Formula; Space group; Theory; Remark; Enthalpy of formation [eV per atom]; expt.
Co₂Ge₄Hf₃; C2/m, monoclinic; PBEsol; -; -0.6; -
Lu₂Si₂O₇ (lutetium pyrosilicate); P2₁/c, monoclinic; PBEsol; -; -3.3; -
Al₄FeOs; Pmc2₁, orthorhombic; r²SCAN; -; -0.3; -
SrZn4Ge3; P4/mmm; BEEF-vdW; doubtful: it includes the strain energy of another functional's geometry; -0.2; -
Fe3C-type Pt₃Si; -; PBEsol; -; -0.5; Pt3Si (phase not stated): formation enthalpy = -210.9 kJ/mol, or -0.5464 eV/atom
HfPd₂Si₂; I4/mmm, tetragonal; HSE06; doubtful: it includes the strain energy of another functional's geometry; -0.8; -
AgScSr₂Te₄; P2/m, monoclinic; HSE06; -; -1.4; -
LiMg3Rh4Zn4; Cm; PBEsol; -; -0.3; -
As₂OS₂; C2/m, monoclinic; rev-vdW-DF2; -; -0.5; -
BaH₄Mg; Cmcm, orthorhombic; r2SCAN+SOC; -; -0.5; -
LaIrGeN; P4/nmm; vdW-DF3-opt2; doubtful: it includes the strain energy of another functional's geometry; -1.0; -
MnNi₅; P6̄2m, hexagonal; HSE06; doubtful: it includes the strain energy of another functional's geometry; -0.1; -
Ga₂GeRh₂; P3̄m1, trigonal; MACE-MPA-0 (machine-learned potential); -; -0.5; -
Ca₅MgS₆; C2/m, monoclinic; r2SCAN+D3(BJ); doubtful: it includes the strain energy of another functional's geometry; -2.4; -
O₆PbRa₂Te; Fm3̄m, cubic; PBEsol; -; -1.9; -
Cr₄V₅Zn; P4/mmm, tetragonal; r²SCAN; -; 0.0; -